At the DFT-LDA level, WIr2Co in Ama2 (remark: doubtful: it includes the strain energy of another functional's geometry) shows an energy relative to the Amm2 structure of 0.75 meV/atom. According to DFT (PBEsol), rhombohedral BaTiO3 in R3m has an energy relative to the Amm2 structure of -0.30 meV/atom.